First-principles data

Task: estimate the PBEsol result for ordered TlGaSe0.5Te1.5 (space group Cmcm, #63).
Answer: energy per atom referenced to the Fmm2 atomic arrangement -1.419 meV/atom